| compound | symmetry | case | lab value | method | remark | ionization potential (IP) [eV] |
|---|---|---|---|---|---|---|
| halite (table salt) | - | (110)-oriented surface, 15.8 Å thick film | NaCl (Fm-3m): ionisation energy = 8.54 eV (photoelectric threshold) | LAK | - | 6.66 |
| ordered ZnSe₀.₅Te₀.₅(112̄0) surface | P3m1, No. 156 | 4.1 Å thick film | - | GGA-PBE | - | 5.75 |
| MoSSe | P3̄m1, No. 164 | 2D slab, 5-layer stack | - | vdW-DF-cx | doubtful | 4.81 |
| FePTe₃ | - | 2D slab | - | r²SCAN | - | 5.10 |
| Mg5S4Te | R-3m | (11-20) surface, 7.5 Å film | - | GGA-PBEsol | - | 4.68 |
| Bi2Sb4Te9 | - | neutral Te vacancy (site 8 of 9) in a sheet, 30-atom cell | - | HSE06@PBE | - | 5.09 |
| BAlAsBi(112̄0) surface | R3m, No. 160 | 7.9 Å thick film | - | GGA-PBEsol | - | 4.69 |
| costibite CoSbS | Pmn21 | (100) surface, 3.6 Å film | - | GGA-PBEsol | - | 4.82 |
| 2H-cadmium(II) iodide | - | 2D slab, 1-layer slab | - | PBE+D3(BJ) | - | 6.27 |
| ordered Hg₀.₈Zn₀.₂Te(100) surface | Imm2, No. 44 | 6.7 Å thick film | - | GGA-PBE | - | 4.83 |
| ordered Hf₀.₅Zr₀.₅S₂ | C2/m, No. 12 | 2D slab, 2-layer stack | - | PBE0@PBE | - | 7.23 |
| Pb₂SnTiO₆(100) surface | I4/m, No. 87 | 11.4 Å thick film | - | HSE | - | 6.69 |
| BeCd2SSe2 | Imm2 | (010) surface, 6.1 Å film | - | GGA-PBE | - | 5.18 |
| BeSiP2 | - | (11-20) film, about 11 Å thick (on the ordered crystal's own axes), with Sb for the outermost P | - | PBEsol+D3 | - | 4.85 |
| ordered In₀.₂₅Ga₀.₅Sc₀.₂₅N(112̄0) surface | P3m1, No. 156 | 8.4 Å thick film | - | LDA | - | 5.07 |
| aluminum nitride | - | 2D slab | - | HSEsol | - | 6.20 |